a single Bi adatom on Cu(111) by transition-state theory on r2SCAN+rVV10 (remark: this method missed its lab check on barriers; only a scale, as the barrier is under 3 kT) => rate per path of hopping in the easiest direction (25 °C) 3e+11 s⁻¹, rate per path of hopping in the easiest direction (100 °C) 3.8e+11 s⁻¹, rate per path of hopping in the easiest direction (250 °C) 5.1e+11 s⁻¹, rate per path of hopping in the easiest direction (400 °C) 5.9e+11 s⁻¹